Calculated properties

TiPtAu7 (Imm2) | EAM (force field) | G_VRH: 26.29 GPa | VRH Young's modulus: 74.62 GPa | max. Γ phonon freq. (computed cell): 191.8 cm^-1 | formation energy referenced to the I4/mmm phases of TiPt₈ and TiAu₈: 71.89 meV/atom | Voigt-Reuss-Hill Poisson ratio ν_VRH: 0.419 | vL (polycrystal): 3.274 km/s
SrPd₂Al (P6₃/mmc), neutral Al vacancy, 32-atom cell, from the pure elements | DFT (PBEsol) (remark: doubtful) | ΔEf: 2.5 eV